An O atom (bonded to 3 In; 3.25 Å from the defect) at interstitial H (charge -1; as a hydroxyl; nearest metals In at 2.7 Å, In at 2.8 Å, In at 2.8 Å, Ga at 2.8 Å and Ga at 2.9 Å) in amorphous InGaZnO4 of low density (4.75 g/cm³) was studied in HSE06 on r2SCAN geometries (remark: such values missed their lab check; a learned potential made the glass; it may ionize in a larger cell; metals trap two of the electrons, and in HSE06 such forms are almost never as stable as charge +1; includes a lasting rearrangement of the glass), where its electric quadrupole coupling constant C_Q of the O-17 nucleus equals 5.29 MHz.